Calculated properties

Q: What does r2SCAN on HSE06 geometries give for the complex formed by a magnesium-on-hafnium substitution and a sulfur-on-oxygen substitution in monoclinic HfO₂ (charge +1, spin 1/2, on the O site with 3 Hf at a mean 2.08 Å, about C1 symmetry, nucleus: Hf with 7 O at 2.02 to 2.25 Å and 1 S at 3.15 Å, 3.15 Å from the atom with the most spin) (remark: this charge is never the stable one; the isotropic part lacks core polarization)?
A: The Hf-177 isotropic HFCC is 13.5 MHz and the ¹⁷⁷Hf anisotropic hyperfine parameter b (A∥ = a + 2b) is 1.36 MHz.